Computed values

With r2SCAN, we obtain for Sc2CrRu3 in P63/mmc an average Bader volume of Sc of 10.8 Å³, an average Bader volume of Cr of 13.0 Å³ and an average Bader volume of Ru of 20.5 Å³.